Mo3Ge2 in I4/m was studied in DFT-r2SCAN, where its magnetic moment equals 0.00 μB per atom.
Within HSEsol, LiBaInP2 in Pmc21 is found to have a volume of 23.1 Å³ per atom.
stannite copper magnesium tin sulfide was studied in r2SCAN+rVV10, where its formation energy equals -0.73 eV per atom.
HfTi<sub>2</sub>O<sub>6</sub> in P4<sub>2</sub>/mnm was studied in DFT-r2SCAN, where its density equals 6.16 g/cm³, its energy above competing phases equals 41 meV/atom and its cohesive energy equals 7.09 eV/atom.
Within DFT-r2SCAN, GeIrO<sub>3</sub> in Pm is found to have a volume of 10.3 Å³ per atom.
CaZn<sub>3</sub>S<sub>4</sub> in Pmn2<sub>1</sub> was studied in DFT-r2SCAN, where its magnetic moment equals 0.00 μB per atom.
AlRhO3 in R-3 was studied in DFT-r2SCAN, where its magnetic moment equals 0.00 μB per atom.
Ta3Nb2Fe7 in P-3m1 was studied in DFT-r2SCAN, where its magnetic moment equals 0.00 μB per atom.